Computed values

crystal & symmetry & case & functional & remark & result \\
\hline
barium strontium platinum germanide BaSrPtGe & R3m, rhombohedral & (11-20)-oriented surface, slab thickness = 6.6 Å & r²SCAN+SOC & doubtful: it includes the strain energy of another functional's geometry & surface formation energy 0.62 J m-2 \\
manganese nickel fluoride MnNiF6 & R-3, rhombohedral & Sn on the Mn site, sublattice concentration 1/4 & optB88-vdW & - & theoretical largest energy gap near the Fermi level 1.000 eV; theoretical electronic gap between occupied and empty levels 1.000 eV \\
Pd-Ag compound Pd3Ag5 & Cmmm, orthorhombic & neutral missing Pd atom (next to 10 Ag and 2 Pd), calculated in a cell of 32 atoms & r²SCAN+SOC & - & density of states N(E) averaged over approximately EF ± 0.4 eV 0.341 states/eV per atom \\
PdCoNiAuIn6 & Pm, monoclinic & - & PET-OMat-S (machine-learned potential) & - & Debye temperature (elastic) 234.7 K \\
Y-Rh-Ni compound Y3RhNi & P21/m, monoclinic & - & HSE06 & doubtful: it includes the strain energy of another functional's geometry & formation energy per atom -0.60 eV atom⁻¹ \\
Sc2Se3 & Fddd & (001) surface, 11.4 Å film & N12 & doubtful: it includes the strain energy of another functional's geometry & surface formation energy 0.33 J m-2 \\
scheelite-type LuVO4 & - & Sb on the vanadium site, sublattice concentration 1/4 & HSE06 & - & lattice parameter a 5.026 Å; unit-cell edge length c 11.02 Å; mean distance between the dopant and its 4 nearest neighbours 1.871 Å; per-atom volume change ΔV/V0 2.027 % \\
mu-Ta6Co7 & - & - & MACE-MPA-0 (machine-learned potential) & - & lowest ω_opt(Γ) (< 0 if imaginary) 52.48 cm^-1 \\